Task: estimate the r2SCAN+rVV10 result for trigonal ordered PtSe$_{1.5}$S$_{0.5}$ (space group P$\bar{3}$m1) (at 600 K).
Answer: cubic forces at classical thermal displacements percent of harmonic 20, four phonon percent of heat carrying phonons scattering 9 and tunnelling percent of conductivity 2

Q: What does r²SCAN give for monoclinic CuMoO$_3$F$_2$ (space group P2$_1$/m) (at 300 K)?
A: The lattice thermal conductivity within one 100 nm grain (a) is 3.3 W/(m K), the lattice thermal conductivity within one 100 nm grain (b) is 2.0 W/(m K) and the lattice thermal conductivity within one 100 nm grain (c) is 3.5 W/(m K).

Task: estimate the r²SCAN result for monoclinic NaZn(SO$_4$)F (space group C2/c).
Answer: formation energy -1.95 eV/atom

Q: What does r2SCAN+rVV10 and r2SCAN give for monoclinic AgP$_3$Se$_6$ (space group C2)?
A: The elastic constant (C46) is 1.2 GPa.

Task: estimate the r2SCAN+rVV10 result for rhombohedral ZnIn$_2$S$_4$.
Answer: nearest neighbours (Zn–S) 2.30 Å and nearest neighbours (In–S) 2.44 Å

Q: What does r²SCAN give for monoclinic Cu$_3$GaAl$_2$Se$_6$ (copper gallium aluminum selenide) (space group C2) (remark: signs depend on the cell's orientation)?
A: The second-harmonic coefficient (d16) is -17.9 pm/V, the second-harmonic coefficient (d23) is 16.3 pm/V, the second-harmonic coefficient (d14) is -3.51 pm/V and the second-harmonic coefficient (d22) is -1.46 pm/V.

Task: estimate the r²SCAN result for monoclinic Sr$_3$P$_{14}$ (strontium phosphide) (space group P2$_1$/c) (at 600 K).
Answer: lattice thermal conductivity (a) 0.47 W/(m K), lattice thermal conductivity (b) 0.34 W/(m K) and lattice thermal conductivity (c) 0.39 W/(m K)

Task: estimate the r2SCAN+rVV10 result for monoclinic BaAgScTe$_3$ (barium silver scandium telluride) (space group P2$_1$/m) (at 300 K).
Answer: median speed (heat carriers along the worst direction) 1.2 km/s and median lifetime (heat carriers along the worst direction) 22 ps

Task: estimate the r2SCAN with spin–orbit coupling result for mobile electrons in γ0-Li$_2$MgSiO$_4$.
Answer: Seebeck coefficient at 300 K (doping 1e+18 per cm³) -407 μV/K, Seebeck coefficient at 300 K (doping 1e+19 per cm³) -216 μV/K and Seebeck coefficient at 300 K (doping 1e+20 per cm³) -69 μV/K

Task: estimate the HSE06 with spin–orbit coupling result for mobile electrons in monoclinic Mg$_2$Si$_5$N$_8$ (space group Cc).
Answer: Seebeck coefficient at 600 K (doping 1e+18 per cm³) -476 μV/K, Seebeck coefficient at 600 K (doping 1e+19 per cm³) -281 μV/K and Seebeck coefficient at 600 K (doping 1e+20 per cm³) -112 μV/K

Task: estimate the PBEsol with spin–orbit coupling result for hexagonal YIr$_3$B$_2$ (yttrium iridium boride) (space group P6/mmm).
Answer: highest phonon energy 90 meV

Q: What does r²SCAN give for triclinic Ho$_2$Cu(SO$_4$)$_2$(TeO$_3$)$_2$ (space group P$\bar{1}$) (at 300 K)?
A: The lattice thermal conductivity (a) is 2.7 W/(m K), the lattice thermal conductivity (b) is 1.8 W/(m K) and the lattice thermal conductivity (c) is 1.9 W/(m K).